Computed values

LDA predicts that the (100) facet of CuMoTi6 (space group No. 139) (10.7 Å thick) has an average DOS within approximately ±0.2 eV of the Fermi level of 1.238 states/eV per atom.
HSE06 predicts that a Ge substitutional on As (GeAs) (site 2 of 3) in ordered InP0.2As0.6Sb0.2 (space group No. 5) (site fraction 1/9) has a calculated maximum bandgap in the neighbourhood of the Fermi energy of 0.244 eV and a calculated energy gap between occupied and unoccupied states of 0.000 eV.